formula	system	functional	remark	result
wurtzite CdS (P63mc) with Ga on 2.78% of the Cd sites (5.5×10²⁰ cm⁻³)	periodic array of neutral dopants, at the undoped r2SCAN+rVV10 lattice, no spin-orbit coupling	HSE06 on r2SCAN geometries	not checked against measurements	εF − εc for the undoped host with a jellium background at matched electron concentration 0.972 eV
In at the P site near the interface of pseudomorphic In0.5Ga0.5As on an InP(001) substrate	distance from interface 1 into InP = 5.2 Å, 4 bonds to In	HISS	one site in one model; shallow levels aren't counted	most stable defect charge state with the Fermi energy at the valence-band maximum of In0.5Ga0.5As 1 e; lowest-energy charge state with the Fermi level at the In0.5Ga0.5As CBM -1 e
amorphous In-Ga-O with In:Ga = 2:1	O atom (bonded to 3 In and 1 Ga; 3.81 Å from the defect) at interstitial H (charge -1; as a hydroxyl; nearest metals In at 2.5 Å, Ga at 2.7 Å, In at 2.8 Å, In at 2.8 Å and Ga at 2.9 Å)	DFT (r2SCAN)	such values missed their lab check; a learned potential made the glass; it may ionize in a larger cell; metals trap two of the electrons, and in HSE06 such forms are almost never as stable as charge +1; includes a lasting rearrangement of the glass	¹⁷O quadrupolar coupling constant C_Q 2.08 MHz; asymmetry parameter η of the electric field gradient tensor 0.84
the reaction HCOOH* → HCO* + OH* on Mo(321) precovered with 1.2 C6H6 per nm²	1.67 nm² cell	harmonic transition-state theory on r2SCAN+rVV10//rev-vdW-DF2	the same calculation in rev-vdW-DF2 missed its lab check on clean surfaces' barriers	log₁₀ of the forward rate constant kf (s⁻¹) at 200 °C 10.3; log₁₀ of the forward rate constant kf (s⁻¹) at 300 °C 10.8; log₁₀ of the forward rate constant kf (s⁻¹) at 400 °C 11.1; lg(k_rev/s⁻¹) at 300 °C, site-normalised, unit coverages -5.9